First-principles data

At the PET-OMat-S+D3(BJ) (machine-learned potential) level, Na₂LiCu₃C₆ (space group R32) shows a compression modulus of 40 GPa. According to r2SCAN+D3(BJ), C₄Cl₃CoO₄Ge (space group R3) (keeping the C₄Cl₃CoO₄Si lattice) has a compression modulus of 10 GPa. At the PET-OMat-S (machine-learned potential) level, MgCd₂HgSe₄ (space group P3m1) shows a compression modulus of 44 GPa. At the BEEF-vdW level, IrSi₂ (space group Fm-3m) shows a compression modulus of 177 GPa. According to PET-OMAD-S (machine-learned potential), SrY₂S₄ (space group P2/m) has a compression modulus of 50 GPa. At the DFT (r2SCAN) level, BaWSe₃ (space group Pm-3m) shows a compression modulus of 84 GPa. According to PET-OMat-S (machine-learned potential), ZrNbAg₁₂Sb₂ (space group I4/mmm) has a compression modulus of 83 GPa. At the DFT (r2SCAN) level, CaLaFe₄Si₄ (space group P4/mmm) (keeping the CaLaFe₄Ge₄ lattice) shows a compression modulus of 50 GPa.